Within GGA-PBE, InAlAg2Cl8 (space group P-1, triclinic) (remark: doubtful: it includes the strain energy of another functional's geometry) is found to have a ΔH_mix relative to AgAlCl4 (C2/m) and AgInCl4 (C2/m) of 0.664 meV/atom.
A neutral nickel vacancy defect (VNi) (site 1 of 2) in Ni3CoSi8 (space group P4/mmm, tetragonal) (48-atom cell) was studied in LDA, where its mean outward NN displacement Δr around the defect equals -0.105 Å and its largest host-atom relaxation distance equals 0.144 Å.